First-principles data

formula, case, functional, substitution energy [eV]
B2 LiPd, "Pt_{Pd}, 1-in-16 replacement", DFT (PBEsol), -0.13